Calculated properties

1. TlPbBi [P-6m2]: r2SCAN with spin-orbit coupling r2SCAN mean spin splitting at EF 180 meV
2. BaRhBi3 [I4mm]: r2SCAN with spin-orbit coupling r2SCAN mean spin splitting at EF 205 meV